First-principles data

amorphous HfO2 with 6.7 F per nm², surface Hf atom (bonded to 6 O, and to O of the adsorbate; 3.8 Å below the adsorbate-free surface's top heavy atom) beside reacted MoO2Cl2 (split into ClMoO2 (on Hf and O) and Cl (on Hf)), coverage 0.84 per nm² | r2SCAN ΔSCF on r2SCAN+rVV10 geometries (remark: its lab check passed, but had no case like this; one small patch, and a learned potential made the glass; the surface is metastable, as it has a lower form; other products may be lower; less sure for a transition metal in a compound) | binding energy offset of the hafnium 4f7/2 photoemission peak from the substrate's own peak 0.24 eV | initial-state component of the Hf 4f7/2 binding energy shift with respect to the substrate line 0.25 eV | final-state (screening) contribution to the Hf 4f7/2 binding energy shift from the substrate line -0.01 eV